DFT results

cubic PtRuP (space group F-43m, no. 216) / PBEsol+DMFT / largest lasting magnetic moment of any d shell in the paramagnetic regime: 0.046 Bohr magnetons / largest instantaneous d-shell magnetic moment: 1.458 Bohr magnetons / quasiparticle mass enhancement 1/Z: 1.104
inverse Heusler Mn2CoSi (space group F-43m) / PBEsol+DMFT / largest lasting magnetic moment of any d shell in the paramagnetic regime: 2.655 Bohr magnetons / largest instantaneous d-shell magnetic moment: 3.012 Bohr magnetons
orthorhombic AlPd4La (space group Cmmm, no. 65) / PBEsol+DMFT / largest lasting magnetic moment of any d shell in the paramagnetic regime: 0.007 Bohr magnetons / largest instantaneous d-shell magnetic moment: 0.696 Bohr magnetons / quasiparticle mass enhancement 1/Z: 1.014
Mn4Co8SnPb3 (space group Pm-3m), +1.6% uniaxial strain along [001] / PBEsol+DMFT / largest lasting magnetic moment of any d shell in the paramagnetic regime: 3.636 Bohr magnetons / largest instantaneous d-shell magnetic moment: 3.767 Bohr magnetons
orthorhombic MnTlAgTe2 (space group F222, no. 22), at 1 GPa / PBEsol+DMFT / largest lasting magnetic moment of any d shell in the paramagnetic regime: 4.771 Bohr magnetons / largest instantaneous d-shell magnetic moment: 4.796 Bohr magnetons
CrS2 (space group Fmm2) / PBEsol+DMFT / largest lasting magnetic moment of any d shell in the paramagnetic regime: 0.000 Bohr magnetons / largest instantaneous d-shell magnetic moment: 1.919 Bohr magnetons
cubic MnMg6O8 (space group Fm-3m, no. 225), -0.5% [001] uniaxial strain / PBEsol+DMFT / largest lasting magnetic moment of any d shell in the paramagnetic regime: 2.989 Bohr magnetons / largest instantaneous d-shell magnetic moment: 3.191 Bohr magnetons
tetragonal InRuTaSc (space group P4mm, no. 99) / PBEsol+DMFT / largest lasting magnetic moment of any d shell in the paramagnetic regime: 0.074 Bohr magnetons / largest instantaneous d-shell magnetic moment: 1.487 Bohr magnetons / quasiparticle mass enhancement 1/Z: 1.028
trigonal NbHf2Se3Te3 (space group P3m1, no. 156) / PBEsol+DMFT / largest lasting magnetic moment of any d shell in the paramagnetic regime: 0.303 Bohr magnetons / largest instantaneous d-shell magnetic moment: 1.767 Bohr magnetons / quasiparticle mass enhancement 1/Z: 1.151
monoclinic ordered Mn2HgSe0.5Te2.5 (space group Cm, no. 8) / PBEsol+DMFT / largest lasting magnetic moment of any d shell in the paramagnetic regime: 4.834 Bohr magnetons / largest instantaneous d-shell magnetic moment: 4.851 Bohr magnetons
hexagonal SnGaFe6 (space group P-6m2, no. 187) / PBEsol+DMFT / largest lasting magnetic moment of any d shell in the paramagnetic regime: 1.820 Bohr magnetons / largest instantaneous d-shell magnetic moment: 2.352 Bohr magnetons
trigonal IrFeNi6 (space group P-3m1, no. 164) / PBEsol+DMFT / largest lasting magnetic moment of any d shell in the paramagnetic regime: 2.701 Bohr magnetons / largest instantaneous d-shell magnetic moment: 2.873 Bohr magnetons
monoclinic Co2Fe3Cr2 (space group Cm, no. 8) / PBEsol+DMFT / largest lasting magnetic moment of any d shell in the paramagnetic regime: 1.320 Bohr magnetons / largest instantaneous d-shell magnetic moment: 2.139 Bohr magnetons / quasiparticle mass enhancement 1/Z: 2.652
trigonal RhBaSbO6 (space group P-31c, no. 163) / PBEsol+DMFT / largest lasting magnetic moment of any d shell in the paramagnetic regime: 1.343 Bohr magnetons / largest instantaneous d-shell magnetic moment: 1.852 Bohr magnetons
monoclinic CuCaO2 (space group P2_1/m, no. 11), at 4 GPa / PBEsol+DMFT / largest lasting magnetic moment of any d shell in the paramagnetic regime: 0.845 Bohr magnetons / largest instantaneous d-shell magnetic moment: 0.936 Bohr magnetons
orthorhombic Ir4MnTa3 (space group Cmmm, no. 65) / PBEsol+DMFT / largest lasting magnetic moment of any d shell in the paramagnetic regime: 1.753 Bohr magnetons / largest instantaneous d-shell magnetic moment: 2.559 Bohr magnetons / quasiparticle mass enhancement 1/Z: 2.606